## BaGaAlTe₄ (space group P4/nbm), La_Ba
r2SCAN+rVV10 with HSE06 band edges results
E(0/+1) - E_VBM: 1.63 eV
E_CBM - E(0/+1): 0.04 eV

## BaPdTeO₆ (space group P312), K_Ba
r2SCAN with HSE06 band edges results
remark: further charges may be stable
E(-1/0) - E_VBM: 0.63 eV
E_CBM - E(-1/0): 2.69 eV

## AlVO₄ (space group C2/m), Vac_O, 4i Wyckoff site with reduced coordinates (0.14, 0, 0.01)
DD-RSH-CAM results
remark: further charges may be stable
E(+1/+2) - E_VBM: 2.17 eV
E_CBM - E(+1/+2): 2.90 eV

## RhSbP (space group P2₁/c), O_P
HSE06 hybrid DFT results
E(0/+1) - E_VBM: 0.27 eV
E_CBM - E(0/+1): 0.46 eV
E(-1/0) - E_VBM: 0.30 eV
E_CBM - E(-1/0): 0.43 eV

## ilmenite-type MgSnO3 (space group R-3), interstitial O
r2SCAN with HSE06 band edges results
E(+1/+2) - E_VBM: 0.56 eV
E_CBM - E(+1/+2): 3.95 eV
E(0/+1) - E_VBM: 1.19 eV
E_CBM - E(0/+1): 3.32 eV
E(-2/0) - E_VBM: 3.43 eV
E_CBM - E(-2/0): 1.08 eV

## GaSe (space group C2/m), N_Se, 4i Wyckoff site with reduced coordinates (0.34, 0, 0.32)
r2SCAN+rVV10 with HSE06 band edges results
E(-1/0) - E_VBM: 0.59 eV
E_CBM - E(-1/0): 1.56 eV

## Zr₂N₂Se (space group P6₃/mmc), C_N
HSE06 hybrid DFT results
E(+2/+3) - E_VBM: 0.10 eV
E_CBM - E(+2/+3): 1.06 eV

## Hf₃O₃N₂ (space group Cm), V_O, Wyckoff position 2a (0.81, 0, 0.32)
DD-RSH-CAM results
remark: further charges may be stable
E(+1/+2) - E_VBM: 2.72 eV
E_CBM - E(+1/+2): 2.51 eV
E(0/+1) - E_VBM: 3.45 eV
E_CBM - E(0/+1): 1.78 eV

## YAuS₂ (space group R3̄m), Mg_Y
HSE06 hybrid DFT results
E(-1/0) - E_VBM: 0.08 eV
E_CBM - E(-1/0): 2.67 eV

## stannite-type Cu₂ZnSnSe₄, Zn_Cu
HSE06 hybrid DFT results
E(0/+1) - E_VBM: 0.60 eV
E_CBM - E(0/+1): 0.01 eV

## AlN, (Ca_Al + V_Al) complex
r2SCAN meta-GGA results
remark: the host may rearrange around Ca_Al–v_Al(-1); Ca_Al–v_Al can rearrange into a lower defect
E(-2/-1) - E_VBM: 1.74 eV

## Ca5(BO3)3F (space group Cm), Ca vacancy, site 4b at 0.11 0.38 0.29
r2SCAN with HSE06 band edges results
E(-2/-1) - E_VBM: 1.93 eV
E_CBM - E(-2/-1): 4.11 eV

## K2TiO3 (space group Cmcm), O vacancy, site 8e at 0.37 0 0
DD-RSH-CAM results
remark: further charges may be stable
E(+1/+2) - E_VBM: 4.36 eV
E_CBM - E(+1/+2): 3.09 eV
E(0/+1) - E_VBM: 5.09 eV
E_CBM - E(0/+1): 2.37 eV

## La₃CuGeS₇ (space group P6₃), Fe_Cu
r2SCAN with HSE06 band edges results
E(+1/+2) - E_VBM: 0.73 eV
E_CBM - E(+1/+2): 1.97 eV
E(0/+1) - E_VBM: 1.69 eV
E_CBM - E(0/+1): 1.01 eV
E(-1/0) - E_VBM: 2.52 eV
E_CBM - E(-1/0): 0.18 eV

## AgAlSeS (space group Cc), N_S
r2SCAN with HSE06 band edges results
remark: further charges may be stable
E(-1/0) - E_VBM: 0.70 eV
E_CBM - E(-1/0): 1.98 eV

## Mg₂Pt₃O₈ (space group C2/m), Sc_Mg
HSE06 hybrid DFT results
E(0/+1) - E_VBM: 1.99 eV
E_CBM - E(0/+1): 1.05 eV
E(-1/0) - E_VBM: 2.25 eV
E_CBM - E(-1/0): 0.79 eV

## Cu₃NbSe₂S₂ (space group Cmm2), Nb_Cu, Wyckoff position 2a (0, 0, 0)
HSE06 hybrid DFT results
E(0/+1) - E_VBM: 1.02 eV
E_CBM - E(0/+1): 1.29 eV
E(-1/0) - E_VBM: 1.92 eV
E_CBM - E(-1/0): 0.40 eV

## Hg2ZnS3 (space group Cmc21), Ni on Zn's site
r2SCAN with HSE06 band edges results
remark: further charges may be stable
E(0/+1) - E_VBM: 0.39 eV
E_CBM - E(0/+1): 0.87 eV

## ferroelectric orthorhombic HfO₂, (Al_Hf + Ti_Hf) complex
HSE06 hybrid DFT results
remark: the host may rearrange around Al_Hf–Ti_Hf(+1)
E(0/+1) - E_VBM: 0.62 eV
E_CBM - E(0/+1): 5.46 eV

## TlCuThSe3 (space group Cmcm), Th vacancy
r2SCAN+rVV10 with HSE06 band edges results
remark: further charges may be stable
E(0/+2) - E_VBM: 0.08 eV
E_CBM - E(0/+2): 2.18 eV
E(-4/-3) - E_VBM: 0.98 eV
E_CBM - E(-4/-3): 1.27 eV

## monoclinic Ga₂O₃, V_Ga
PBE0 results
remark: v_Ga(+1) can rearrange into a lower defect; the host may rearrange around v_Ga(+1); v_Ga can rearrange into a lower defect
E(-1/+1) - E_VBM: 1.92 eV

## Ca₈AsP₃I₄ (space group R3̄m), V_As
DD-RSH-CAM results
remark: further charges may be stable
E(+2/+3) - E_VBM: 0.16 eV
E_CBM - E(+2/+3): 2.58 eV
E(+1/+2) - E_VBM: 1.13 eV
E_CBM - E(+1/+2): 1.62 eV

## HgCdO₂ (space group C2/m), N_O
HSE06 hybrid DFT results
remark: The perfect crystal gains by a distortion that a defect or a carrier set off in another calculation, so it is probably unstable at 0 K, and these numbers are for the undistorted form
E(0/+1) - E_VBM: 0.63 eV
E_CBM - E(0/+1): 1.35 eV
E(-1/0) - E_VBM: 1.58 eV
E_CBM - E(-1/0): 0.40 eV

## β-FeSi₂, Ga_Si, Wyckoff position 16g (0.13, 0.23, 0.45)
r2SCAN with HSE06 band edges results
E(-1/0) - E_VBM: 0.28 eV
E_CBM - E(-1/0): 1.31 eV

## InAs, C_As
r2SCAN+rVV10 with HSE06 band edges results
E(-1/0) - E_VBM: 0.02 eV
E_CBM - E(-1/0): 0.40 eV

## tetragonal YNbO₄ (space group I4₁/a), Cl_O
r2SCAN with HSE06 band edges results
E(0/+1) - E_VBM: 3.86 eV
E_CBM - E(0/+1): 1.60 eV

## BaZnAsF (space group P4/nmm), V_F
DD-RSH-CAM results
E(0/+1) - E_VBM: 1.44 eV
E_CBM - E(0/+1): 0.01 eV

## α-quartz SiO2 (space group P3221), interstitial Cu
HSE06 hybrid DFT results
remark: the host may rearrange around Cu_i(-1)
E(-1/+1) - E_VBM: 5.85 eV
E_CBM - E(-1/+1): 1.93 eV

## LiTaF₆ (space group R3̄), V_F
DD-RSH-CAM results
E(0/+1) - E_VBM: 9.43 eV
E_CBM - E(0/+1): 3.59 eV
E(-1/0) - E_VBM: 12.64 eV
E_CBM - E(-1/0): 0.39 eV

## Au₃ScO₆ (space group P1̄), Cl_O, 2i Wyckoff site with reduced coordinates (0.24, 0.69, 0.15)
r2SCAN with HSE06 band edges results
E(0/+1) - E_VBM: 1.72 eV
E_CBM - E(0/+1): 0.82 eV
E(-1/0) - E_VBM: 2.25 eV
E_CBM - E(-1/0): 0.29 eV

## 4H-SiC, (Ga_Si + V_Si) complex
r2SCAN meta-GGA results
remark: Ga_Si–v_Si(-1) can rearrange into a lower defect; Ga_Si–v_Si can rearrange into a lower defect
E(-2/-1) - E_VBM: 1.33 eV

## half-Heusler LiAlGe, Alᵢ
r2SCAN with HSE06 band edges results
remark: further charges may be stable
E(0/+1) - E_VBM: 0.40 eV
E_CBM - E(0/+1): 0.01 eV